Simulation summary

r2SCAN run on As_Si substitution at the CSL Σ5 (210)[001] symmetric tilt boundary in CaF2-structured NiSi2, Si substitutional site, 1.0 Å off the boundary plane, 1 solute/1.30 nm² (remark: not checked against measurements) finished: segregation energy relative to a substitutional site in bulk NiSi2 (negative = favorable segregation) = -0.63 eV